According to r2SCAN with HSE06 band edges, a substitutional oxygen impurity at the sulfur site (O_S) in zinc blende CdS [F-43m, cubic] (under the most favourable growth conditions for the dopant, Δμ_O = -1.89 eV and Δμ_S = -0.99 eV relative to the elemental phases) (remark: the defect may not keep this charge in a larger cell; not checked against measurements) has a formation energy (charge -1, Fermi level at VBM) of 3.40 eV. At the r2SCAN+rVV10 with HSE06 band edges level, a lithium interstitial defect (Li_i) in h-BN (optimal growth conditions for doping, Li at -0.18 eV on a chemical-potential scale where the pure element is 0) (remark: a lower state may be missing; not checked against measurements) shows a formation energy (charge +1, Fermi level at VBM) of -2.65 eV and a ΔH_f (E_F = E_VBM + E_g/2) of 0.11 eV. According to r2SCAN with HSE06 band edges, interstitial B in α-quartz GeO2 [P3121] (in the growth that favours it most, with chemical potentials relative to the elements of -2.39 eV for B) (remark: a lower state may be missing; an unsure finite-size correction; not checked against measurements) has a formation energy (charge +3, Fermi level at VBM) of -5.85 eV. According to r2SCAN+rVV10 with HSE06 band edges, a silicon interstitial defect (Si_i) in cubic In3AlAs4 [P-43m, cubic] (ordered alloy, under the most favorable growth conditions for the defect, Δμ_Si = 0 eV relative to the elemental phase) (remark: a lower state may be missing; the guest may have taken a host atom's site; an unsure finite-size correction; not checked against measurements) has a formation energy (charge +4, Fermi level at VBM) of 1.34 eV. At the r2SCAN with HSE06 band edges level, a substitutional copper impurity at the zirconium site (Cu_Zr) in tetragonal ZrO2 (under the most favourable growth conditions for the dopant, Δμ_Cu = -0.47 eV and Δμ_Zr = -8.96 eV relative to the elemental phases) (remark: not checked against measurements) shows a formation energy (charge -1, Fermi level at VBM) of 4.83 eV, a formation energy (charge -2, Fermi level at VBM) of 6.84 eV, a formation energy (charge -3, Fermi level at VBM) of 10.55 eV and a ΔH_f (E_F = E_VBM + E_g/2) of 1.13 eV. At the r2SCAN with HSE06 band edges level, a substitutional platinum impurity at the gallium site (Pt_Ga) in β-Ga2O3 (4i Wyckoff site, 6 O neighbours, mean distance 2.00 Å, most favourable growth conditions, Δμ_Pt = 0 eV and Δμ_Ga = -3.57 eV relative to the elemental phases) (remark: not checked against measurements) shows a formation energy (charge +2, Fermi level at VBM) of -2.53 eV, a formation energy (charge +1, Fermi level at VBM) of -1.98 eV, a formation energy (charge -1, Fermi level at VBM) of 5.72 eV and a ΔH_f (E_F = E_VBM + E_g/2) of 0.12 eV. According to r2SCAN+rVV10 with HSE06 band edges, a ruthenium interstitial defect (Ru_i) in gamma-InSe [R3m, rhombohedral] (optimal growth conditions for doping, Ru at 0 eV on a chemical-potential scale where the pure element is 0) (remark: a lower state may be missing; not checked against measurements) has a formation energy (charge +2, Fermi level at VBM) of 2.25 eV, a formation energy (charge +1, Fermi level at VBM) of 1.79 eV, a formation energy (charge 0, Fermi level at VBM) of 1.93 eV, a formation energy (charge -1, Fermi level at VBM) of 3.08 eV and a ΔH_f (E_F = E_VBM + E_g/2) of 1.93 eV. According to r2SCAN with HSE06 band edges, a silver interstitial defect (Ag_i) in wurtzite AlN [P63mc, hexagonal] (optimal growth conditions for doping, Ag at 0 eV on a chemical-potential scale where the pure element is 0) (remark: a lower state may be missing; the defect may not keep this charge in a larger cell; an unsure finite-size correction; not checked against measurements) has a formation energy (charge +3, Fermi level at VBM) of 4.47 eV.